{"compound": "α-quartz SiO2(0001) with 9.7 geminal silanols per nm²", "system": "etch step (*O)2SiCl2 + Cl2(g) → (*O)SiCl3 + *OCl (Cl2 breaking the Si-O back bond), 1.44 nm² cell", "method": "transition-state theory on HSE06-D3(BJ)//r²SCAN+rVV10 with a ωB97M-V cluster correction", "remark": "r2SCAN+rVV10 missed its lab check on barriers; a lower path may exist", "log10 reaction rate (s⁻¹ per free site, from gas, 1 Torr, 25 °C)": -48.9, "log10 reaction rate (s⁻¹ per free site, from gas, 1 Torr, 250 °C)": -27.2, "log10 reaction rate (s⁻¹ per free site, from gas, 1 Torr, 600 °C)": -15.5, "common logarithm of the rate coefficient in s⁻¹ for crossing the barrier from the adsorbed state at 25 °C": -43.0, "common logarithm of the rate coefficient in s⁻¹ for crossing the barrier from the adsorbed state at 250 °C": -19.7, "common logarithm of the rate coefficient in s⁻¹ for crossing the barrier from the adsorbed state at 600 °C": -7.4}
{"compound": "amorphous In-Ga oxide (In:Ga = 1:1)", "system": "Ga atom (bonded to 4 O; 3.07 Å from the defect) at interstitial H (charge +1; as a hydroxyl; nearest metals Ga at 2.4 Å, Ga at 2.5 Å, In at 2.5 Å, In at 2.6 Å and Ga at 3.1 Å)", "method": "r²SCAN", "remark": "not checked against measurements; a learned potential made the glass; without the cell's charged background, about 0.2 eV higher per unit of positive charge; with the core hole its sign may differ", "initial-state gallium 1s core-electron binding energy minus its mean value in the film without defects [eV]": 0.03, "change in the atom's initial-state Ga 1s binding energy on introducing the defect [eV]": 0.15}
{"compound": "a-InGaZnO4 obtained at a quenching rate of 270 K ps⁻¹", "system": "O atom (neighbours Ga at 1.85 Å (which has 4 O), Zn at 2.00 Å (4 O), Zn at 2.08 Å (5 O), Zn at 2.28 Å (5 O); H at 2.00 Å; 2.0 Å from the defect) at interstitial H (charge 0; as H on metal; nearest metals Zn at 1.8 Å, Ga at 2.3 Å, Zn at 2.4 Å, Ga at 2.5 Å and Ga at 3.3 Å)", "method": "HSE06 on r²SCAN geometries", "remark": "a learned potential made the glass; the structure isn't a minimum in HSE06; this form is never the stable one in HSE06", "¹⁷O Fermi contact term [MHz]": -67.0, "smallest-magnitude principal value of the ¹⁷O hyperfine tensor [MHz]": -46.0, "¹⁷O hyperfine principal value (intermediate in magnitude) [MHz]": -46.0, "principal value of A(¹⁷O) with the largest magnitude [MHz]": -110}
{"compound": "vanadium-doped monoclinic ZrO2, S.G. P21/c, cation-site fractions 12.5% V and 3.12% compensating vacancies", "system": "stress-free, one quasi-random Zr27V4O64 cell", "method": "GGA-PBEsol", "remark": "not checked against measurements", "energy above the polar orthorhombic phase (Pca2_1) [meV per formula unit]": -53.4}
{"compound": "amorphous mixed oxide of indium, gallium and zinc in the atomic proportions 1:1:2", "system": "Zn atom (neighbours O at 2.00, 2.06, 2.06, 2.12, 2.17 and 2.32 Å; nearest metal Zn at 2.95 Å; 3.95 Å from the defect) at interstitial H (charge 0; as H on metal; nearest metals Zn at 1.7 Å, In at 2.2 Å, Zn at 2.4 Å, Zn at 2.6 Å and Zn at 3.2 Å)", "method": "LAK on r²SCAN geometries", "remark": "a learned potential made the glass; the structure isn't a minimum in HSE06; this form is never the stable one in HSE06", "Ns↑ − Ns↓ in the atom's PAW sphere [electrons]": 0.000, "p-electron spin moment of the atom within its PAW sphere [electrons]": 0.000, "d-projected spin population within the atomic PAW sphere [electrons]": 0.011}
{"compound": "a-Si3N4 slab terminated by NH2 (4.3 nm⁻²) and NH (4.3 nm⁻²)", "system": "reaction [C6H4N3]* + Mo(CO)6 → [C6H4N3]Mo(CO)5* + CO at a full inhibitor layer of benzotriazole (bound by benzotriazole + NH2* → C6H4N3* + NH3; 3.4 per nm²), 1.16 nm² cell, gas at 10 Pa", "method": "transition-state theory on optB88-vdW//r²SCAN+rVV10", "remark": "not checked against measurements; its edge-sharing tetrahedra may be unusually reactive; one patch of a glass that a learned potential made; other bonds change too; the slab has a lower form; with estimated vibrations", "activation energy of the reaction from the adsorbed state, from the local Arrhenius slope at 250 °C [eV]": 1.70, "log10 of the rate constant from the adsorbed state in s⁻¹ at 250 °C": -4.1, "log10 of the reverse rate constant in s⁻¹ at 250 °C": 7.6, "base-10 logarithm of the reactive sticking coefficient, 250 °C": -13.9}
{"compound": "bare amorphous HfO2", "system": "etch step Br2(g) → Br (on 1 Hf) + Br (on 2 Hf and 1 O) (Br2 breaking its Br-Br bond), 1.19 nm² cell", "method": "rev-vdW-DF2//r²SCAN+rVV10", "remark": "not checked against measurements; a lower path may exist; one patch of a glass that a learned potential made", "ETS − EIS [eV]": 0.25, "transition state energy with respect to the separated reactants [eV]": -0.69, "reverse activation energy [eV]": 0.14, "max_(i<j) (Ej − Ei) along the reaction path [eV]": 0.25}
{"compound": "the reaction Al(CH3)3Cl* + MoCl3* → Al(CH3)2Cl* + Mo(CH3)Cl3* on Mo(111)", "method": "harmonic transition-state theory on rev-vdW-DF2", "remark": "this method missed its lab check on barriers; the barrier may be far too high, as the path may not begin at the reactant's lowest pose; only an estimate, as no saddle converged", "log10 of the forward rate constant in s⁻¹ at 200 °C, per site at unit coverages": -13.0, "log10 of the forward rate constant in s⁻¹ at 300 °C, per site at unit coverages": -8.5, "log10 of the forward rate constant in s⁻¹ at 400 °C, per site at unit coverages": -5.3, "lg(k_rev/s⁻¹) at 300 °C, site-normalised, unit coverages": -15.9}
{"compound": "zinc-blende SiGe", "space_group": "F-43m, #216", "system": "N substituting for Si, an ordered alloy, charge 0, spin 1/2, about Td symmetry, nucleus: Ge with 1 N at 2.13 Å and 3 Si at 2.44 Å, with the most spin, mean of 4 alike", "method": "r²SCAN on HSE06 geometries", "remark": "the isotropic part lacks core polarization", "⁷³Ge isotropic HF parameter a [MHz]": -38.7, "uniaxial part (A∥ − A_iso)/2 of the Ge-73 hyperfine tensor [MHz]": -3.40}
{"compound": "p(2×2)-O/Ir(111) (0.25 ML, fcc hollow)", "system": "I atom (bonded to Hf, and to 3 Ir of the surface) of intact adsorbed HfI4, coverage 0.98 per nm²", "method": "r²SCAN on r²SCAN+rVV10 geometries", "remark": "partly dissociated, with a bond stretched by over 18%; at best metastable, as a reacted form is lower; a bond of the surface opens", "ground-state Bader charge of I [e]": -0.14, "q_Bader(I) with the core hole (hole charge included) [e]": 0.10, "adsorbate Bader electron gain in the core-hole state (overstates charge transfer)": 0.83}
{"compound": "zinc-blende ZnSe", "space_group": "F-43m, #216", "system": "B substituting for Zn, charge +1", "method": "r²SCAN", "interatomic separation r(B-Se) for the 4 Se atoms closest to B [Å]": 2.13, "force constant k of the B–Se stretch (4 nearest Se atoms) [eV/Å²]": 3.7}
{"compound": "ScRe2O6", "space_group": "P2_1/c, #14", "system": "r2SCAN structure, axes b < c < a", "method": "r²SCAN + Boltzmann transport with a constant relaxation time", "remark": "this method missed its lab check on Hall coefficients for a constant mean free path; so anisotropic that a polycrystal's value can lie far from the mean", "directionally averaged low-field Hall coefficient R0 at T = 295 K [×10⁻¹⁰ m³/C]": -6.28}
{"compound": "freestanding anatase (I41/amd) TiO2 (001) slab with 6 cation layers", "system": "2×2 cell, with 3 × (O replaced by 2 F) on each face per 57 Å² cell", "method": "r²SCAN+rVV10", "remark": "not checked against measurements", "surface formation energy (mean of both faces, relative to the crystal and free HF and H2O at 0 K) [J m⁻²]": -0.34, "reaction energy ΔEr of the pristine film with HF, releasing H2O, per O replaced by 2 F (negative if favourable) [eV]": -2.017, "absolute vacuum-level difference between the two surfaces [eV]": 0.00, "change in ionization potential relative to the bare film (from the bulk VBM, averaged over both surfaces) [eV]": 1.76}
{"compound": "bromine–lutetium neutral-atom pair in isolation", "system": "lowest electronic state found, relative to the separate atoms", "method": "scalar-relativistic r²SCAN", "remark": "not checked against measurements", "energy relative to the separated atoms at R = 0.8 Å [eV]": 508.1, "energy relative to the separated atoms at R = 0.9 Å [eV]": 314.9, "energy relative to the separated atoms at R = 1 Å [eV]": 199.4, "energy relative to the separated atoms at R = 1.1 Å [eV]": 128.0, "energy relative to the separated atoms at R = 1.2 Å [eV]": 83.88, "energy relative to the separated atoms at R = 1.3 Å [eV]": 55.49}
{"compound": "4H-SiC", "space_group": "P63mc", "system": "Mg on C's site, on the 2a site with 4 Si neighbours at a mean 1.89 Å, in the growth that favours it most, with chemical potentials relative to the elements of -0.31 eV for Mg and -0.59 eV for C", "method": "r²SCAN with HSE06 band edges", "remark": "an unsure finite-size correction; not checked against measurements", "ΔEf(q = +4) with the Fermi energy at the VBM [eV]": 2.99, "ΔEf(q = +3) with the Fermi energy at the VBM [eV]": 3.78}
{"compound": "the aqueous cleavage of the Si-O bond of Si(OH)2F-OSi(OH)3 (a cluster model of SiO2) by water (helped by ethylenediamine)", "system": "3 further explicit waters, etchant at 1 mol/L, associative path", "method": "ωB97M-V/C-PCM//B3LYP-D4", "remark": "this method missed its lab check", "Gibbs free energy of the reactant complex relative to the separated reactants at 25 °C [kJ/mol]": -8.5, "activation free energy ΔG‡ from the isolated reactants to TS1 at 25 °C (H transfer with formation of the Si-O bond) [kJ/mol]": 21.7, "Gibbs free energy change for forming the intermediate adduct from the separated reactants at 25 °C [kJ/mol]": -5.6, "ΔG(separated reactants → TS2) for Si–O bond cleavage with transfer of hydrogen at 25 °C [kJ/mol]": 22.6, "ΔG of the product complex vs. separated reactants (25 °C) [kJ/mol]": 3.2}